B2GP-PLYP-D3(BJ)//ωB97X-D3(BJ) run on ionizing electron–Y(SiH3)Cl2 collision producing YCl2 + SiH3⁺ + 2e in the gas phase (remark: not checked against measurements) finished: thermodynamic threshold energy at 0 K = 10.40 eV
r²SCAN-D4//ωB97X-D3(BJ) run on dissociative electron attachment to gas-phase SiH2(CF3) forming CF3⁻ and SiH2 (remark: not checked against measurements) finished: thermodynamic threshold energy at 0 K = 1.26 eV
r²SCAN-D4//ωB97X-D3(BJ) run on the gas-phase dissociative ionization e⁻ + IrCp(PMe3) → Ir(PMe3)⁺ + Cp + 2 e⁻ (remark: not checked against measurements) finished: thermodynamic threshold energy at 0 K = 9.80 eV
B2GP-PLYP-D3(BJ)//ωB97X-D3(BJ) run on gas-phase dissociative electron attachment e⁻ + GeMe2(CF3) → GeMe(CF3)⁻ + CH3 (remark: not checked against measurements) finished: thermodynamic threshold energy at 0 K = 0.67 eV
CCSD(T)//ωB97X-D3(BJ) run on gas-phase ion-pair formation e⁻ + GeH2Me2 → GeH2Me⁺ + CH3⁻ + e⁻ (remark: not checked against measurements) finished: thermodynamic threshold energy at 0 K = 10.65 eV
PBE0-D3(BJ)//ωB97X-D3(BJ) run on ionizing collision of an electron with a free SnCl3(OCH2CF3) molecule producing SnCl2(OCH2CF3) + Cl⁺ + 2e (remark: not checked against measurements) finished: thermodynamic threshold energy at 0 K = 16.42 eV
B2GP-PLYP-D3(BJ)//ωB97X-D3(BJ) run on gas-phase dissociative electron attachment e⁻ + InMe2(OPh) → InMe2 + OPh⁻ (remark: not checked against measurements) finished: thermodynamic threshold energy at 0 K = 0.70 eV
ωB97M-V//ωB97X-D3(BJ) run on gas-phase ion-pair formation e⁻ + Hf(SMe)4 → Hf(SMe)3⁺ (rearranged) + SMe⁻ + e⁻ (remark: not checked against measurements) finished: thermodynamic threshold energy at 0 K = 8.36 eV
PBE0-D3(BJ)//ωB97X-D3(BJ) run on Cl⁻ + ZrCl2(NH2)⁺ ion-pair channel of gas-phase ZrCl3(NH2) under electron impact (remark: not checked against measurements) finished: thermodynamic threshold energy at 0 K = 8.51 eV
r²SCAN-D4//ωB97X-D3(BJ) run on gas-phase DI channel e⁻ + SiF2I → 2e⁻ + SiFI⁺ + F (remark: not checked against measurements) finished: thermodynamic threshold energy at 0 K = 14.11 eV
PBE0-D3(BJ)//ωB97X-D3(BJ) run on ionizing collision of an electron with a free GaH2(NH3) molecule producing GaH(NH3) + H⁺ + 2e (remark: not checked against measurements) finished: thermodynamic threshold energy at 0 K = 15.60 eV
PBE0-D3(BJ)//ωB97X-D3(BJ) run on gas-phase ion-pair formation e⁻ + HfCp2Br2 → HfCp2Br⁺ + Br⁻ + e⁻ (remark: not checked against measurements) finished: thermodynamic threshold energy at 0 K = 6.58 eV